(100) WPt₅ surface [Cmmm], film thickness 3.9 Å by hybrid DFT (HSE06) → calculated band gap Eg 0.00 eV
SrMgCuF₈ [Cm] by r²SCAN0 → calculated band gap Eg 2.44 eV
Ca2CdAsSb [Cmc21] by hybrid DFT (HSE06) → calculated band gap Eg 1.32 eV
V2Ru3Ge2 [R3m], (11-20) surface, 10.4 Å film by HISS (remark: doubtful) → calculated band gap Eg 0.39 eV
L12 Pd₃Sn by hybrid DFT (HSE06) → calculated band gap Eg 0.00 eV
(100) ordered In₀.₄Ga₀.₂Al₀.₄As surface [C2], film thickness 18.5 Å by hybrid DFT (HSE06) → calculated band gap Eg 1.66 eV
ZrCd [P4/nmm] by hybrid DFT (HSE06) → calculated band gap Eg 0.00 eV
SrCaCo4Ga2B2 [C2] by r²SCAN0 (remark: doubtful) → calculated band gap Eg 0.95 eV
Mn2Ga2Si [P-3m1], (10-10) surface, 10.4 Å film by DFT (r2SCAN) → calculated band gap Eg 0.00 eV
TiAl2 [Pmmn] by DFT (LDA) → calculated band gap Eg 0.00 eV
Pd2AgCuIn [R3m], (11-20) surface, 4.3 Å film by N12 → calculated band gap Eg 0.00 eV
RbKScSbTe₄ [P2/m] by DFT-PBEsol → calculated band gap Eg 1.17 eV
Ca₄Cu₂S₅O [C2/m] by hybrid DFT (HSE06) (remark: doubtful) → calculated band gap Eg 0.21 eV
(110) Sr₂Ni₃ surface [Cmce], film thickness 6.7 Å by PBEsol+DMFT → calculated band gap Eg 0.00 eV
(101̄0) HfZr₂Co₃ surface [P3̄m1], film thickness 3.8 Å by HISS → calculated band gap Eg 0.00 eV
YTi2S4I [P4/mmm], (101) surface, 8.3 Å film by DFT-PBEsol → calculated band gap Eg 0.00 eV